DFT results

ordered CdS0.25Se0.25Te0.5 [R3m] by DFT-PBE -> unit-cell parameter a 4.472 Å, length of lattice vector c 43.85 Å
Sn2PbSi [Pmm2], In substituting for Sn (next to 2 Pb and 2 Sn), 12.5% In by DFT-PBE -> unit-cell parameter a 4.403 Å, cell length b 4.594 Å, length of lattice vector c 6.661 Å, mean dopant-site bond length (CN = 4) 2.859 Å, volume change per atom -0.363 %
CoAgAl2 [P4/mmm] by DFT-PBEsol -> unit-cell parameter a 2.849 Å, length of lattice vector c 6.696 Å, crystallographic density Dx 6.744 g/cc, average nearest-neighbor distance 2.539 Å, separation of the closest pair of atoms 2.449 Å
Si4C [I-4m2] by DFT-r2SCAN -> unit-cell parameter a 3.519 Å, length of lattice vector c 25.43 Å
SnGe2SeTe2 [P3m1], As substituting for Se, 1 in 4 by rev-vdW-DF2 -> unit-cell parameter a 4.170 Å, length of lattice vector c 10.82 Å, mean dopant-site bond length (CN = 6) 2.811 Å, volume change per atom -1.488 %
AuAlAsBr [Cc], Al-site Si, 1 in every 8 substituted by DFT-PBEsol -> unit-cell parameter a 9.023 Å, cell length b 9.291 Å, length of lattice vector c 6.660 Å, mean dopant-site bond length (CN = 5) 2.579 Å, volume change per atom 0.095 %
Nb3Au [Pm-3n] by DFT-PBEsol -> unit-cell parameter a 5.170 Å [measured: a = 5.205 Å (A15)]
ZrTaB2 [R-3m], B-site Cl, 7.14% Cl doping by DFT-PBE -> unit-cell parameter a 3.369 Å, length of lattice vector c 16.55 Å, mean dopant-site bond length (CN = 6) 2.511 Å, volume change per atom 1.794 %
MnFe2Al [Immm], Fe-site Ni, biaxial ε∥ = +0.75% in (100) ({110} in cubic indices), 1/16 substitution by DFT-PBEsol -> unit-cell parameter a 3.950 Å, cell length b 3.990 Å, length of lattice vector c 5.628 Å, mean dopant-site bond length (CN = 8) 2.444 Å, volume change per atom 0.149 %
InSb [I-4m2], In-site Sn, +1% equibiaxial strain parallel to (001), Sn doping level 6.25% by DFT-PBEsol -> unit-cell parameter a 4.658 Å, length of lattice vector c 6.487 Å, mean dopant-site bond length (CN = 4) 2.880 Å, volume change per atom 0.611 %
antiperovskite Na3OCl, Cl-site S, 1 in every 8 substituted by DFT-r2SCAN -> unit-cell parameter a 4.459 Å, mean dopant-site bond length (CN = 12) 3.053 Å, volume change per atom 0.144 %
beta-Li3PO4, O-site N (site 2 of 3), 1 in every 16 substituted by DFT-r2SCAN -> unit-cell parameter a 6.051 Å, cell length b 5.265 Å, length of lattice vector c 4.838 Å, ⟨dNN⟩ at the dopant site 1.622 Å, volume change per atom 1.202 %